Calculated properties

At the r2SCAN+rVV10 level, Ga2SnGeS6 (Fdd2, No. 43) shows a binding energy per atom relative to free atoms of 3.80 eV per atom.
According to r2SCAN meta-GGA, ScAlO3 perovskite (Pnma, No. 62) has a binding energy per atom relative to free atoms of 6.79 eV per atom.
According to r2SCAN meta-GGA, alpha-Ca has a binding energy per atom relative to free atoms of 2.09 eV per atom. Experimentally, it has a cohesive energy of 1.83 eV per atom (heat of sublimation).
According to r2SCAN meta-GGA, alpha-NiS (P63/mmc, No. 194) has a binding energy per atom relative to free atoms of 4.29 eV per atom. When NiS (phase not stated) is measured, the cohesive energy is 189 kcal/mol.
According to r2SCAN meta-GGA, K2Si2O5 (Cc, No. 9) has a binding energy per atom relative to free atoms of 5.52 eV per atom.
At the RPA level, D022 NbAl3 (I4/mmm) (on the r2SCAN structure) shows a binding energy per atom relative to free atoms of 4.62 eV per atom.
According to r2SCAN meta-GGA, B20 FeGe (P213, No. 198) has a binding energy per atom relative to free atoms of 4.16 eV per atom.
According to r2SCAN meta-GGA, CrB-type NbB (Cmcm) has a binding energy per atom relative to free atoms of 7.14 eV per atom.
According to r2SCAN meta-GGA, ScCl3 (scandium chloride) (R-3, No. 148) has a binding energy per atom relative to free atoms of 4.40 eV per atom. In the lab, it shows a cohesive energy of 4.45 eV per atom (heats of formation).
According to r2SCAN+rVV10, Y2Mo4O15 (yttrium molybdenum oxide) (P21/c, No. 14) has a binding energy per atom relative to free atoms of 6.21 eV per atom.
According to AFQMC, rutile MgF2 (P42/mnm, No. 136) (structure relaxed at the r²SCAN level) has a binding energy per atom relative to free atoms of 4.99 eV per atom. When it is measured, the cohesive energy is 363.7 kcal/mol (298 K).
According to r2SCAN meta-GGA, Ca5(PO4)3F (P63/m) has a binding energy per atom relative to free atoms of 5.90 eV per atom.